Al2Sr3Ge2(010) surface (Immm), 12.0 Å film by r2SCAN+rVV10 → density of states within about 0.2 eV of the Fermi level 0.387 states/eV per atom
BaPtGa3 (I4mm) by r²SCAN → formation energy -0.71 eV per atom
AgSrSbSe3 (P21/m) by PBEsol (remark: doubtful) → mean electronic relative permittivity 11.58, long-wavelength refractive index (mean over directions) 3.402
Rh3MgCa2, film with its surfaces parallel to the (10-10) planes, about 10 Å thick (on the ordered crystal's own axes), with La for the outermost Ca by r²SCAN → calculated band gap 0.00 eV
Cu16RuCo (C2/m) by PBEsol → density of states within about 0.4 eV of the Fermi level 0.683 states/eV per atom, spin polarisation near the Fermi level -29.67 %, highest zone-centre vibration of the computed cell 272.0 cm⁻¹, largest spin moment on one atom 1.373 μB, energy of mixing from CoCu8 and RuCu8 in the I4/mmm structure -1.087 meV/atom
Sc4Ta2BC3 (P1) by r²SCAN → formation energy -0.66 eV per atom
BaPd2Au (R-3m), (10-10) surface, 6.7 Å film by r²SCAN → density of states within about 0.2 eV of the Fermi level 0.382 states/eV per atom
AgPdV2S4 (P-3m1), neutral Pd-on-S antisite defect (Pd_S) (next to 1 Ag and 3 V), 32-atom cell, from the pure elements by HSE06 (remark: doubtful: it includes the strain energy of another functional's geometry) → formation energy 3.14 eV
Mg14SiSb (P-6m2), neutral interstitial O atom (O_i), 32-atom cell, from the pure elements by vdW-DF-cx (remark: doubtful: it includes the strain energy of another functional's geometry) → formation energy -4.56 eV
La2Ru3RhGe4 (P-4m2), neutral Ge vacancy (next to 1 Ge, 2 Rh and 2 Ru), 30-atom cell, from the pure elements by PET-OMat-S (machine-learned potential) → formation energy 3.32 eV
MgWRh2 (P4/mmm), (110) surface, 10.1 Å film by r2SCAN+SOC → work function 4.45 eV
Cs2RbMnO4 (Imm2) by r2SCAN+rVV10 (remark: doubtful) → hole mass (harmonic mean over directions) 5.307 m_e
Al8RhY2 (P4/mmm) by HSE06 → density of states within about 0.4 eV of the Fermi level 0.260 states/eV per atom, shear modulus (Hill average) 72.56 GPa, Young's modulus (Hill average) 172.4 GPa, elastic constant C11 197.3 GPa, elastic constant C12 36.92 GPa, elastic constant C13 41.17 GPa
Al3NiSc3Si2(10-10) surface (P-62m), 22.7 Å film by HISS → calculated band gap 0.00 eV
NbW6Mo (Cmmm), Hf substituting for W (site 2 of 3), 1 in 24 by r2SCAN+rVV10 → density of states within about 0.4 eV of the Fermi level 0.402 states/eV per atom
ZnCuIrY3Mg3 (P3), neutral interstitial C atom (C_i), 27-atom cell, from the pure elements by HSE06 (remark: doubtful: it includes the strain energy of another functional's geometry) → formation energy 0.86 eV
GaZnCuS3 (Cm) by PBEsol (remark: doubtful) → static dielectric constant 10.8
InNi4Y (F-43m), neutral Y-on-In antisite defect (Y_In), 24-atom cell, from the pure elements by PET-OMat-S (machine-learned potential) → formation energy -0.35 eV
La4Y4BiSb3 (I4mm) by r²SCAN → bulk modulus 59 GPa
PdLaP (P63/mmc) by PET-MAD-S 1.6 (machine-learned potential) → volume 21.1 Å³ per atom
SnSr2I6 (C2/m) by HLE17 → hole mass (harmonic mean over directions) 1.729 m_e
CoCuAl2 (Fm-3m), neutral Al-on-Co antisite, 32-atom cell, from the pure elements by r²SCAN → formation energy 1.33 eV
ZrOTe (P4/nmm), Sb substituting for Te, 1 in 8 by LDA (remark: doubtful: it includes the strain energy of another functional's geometry) → substitution energy 1.27 eV
ordered CdS0.6Se0.4(010) surface (Imm2), 10.5 Å film by HSE06 → mean distance to the nearest neighbour 2.541 Å, distance between the film's outermost nuclei 8.770 Å, shortest distance between two atoms 2.493 Å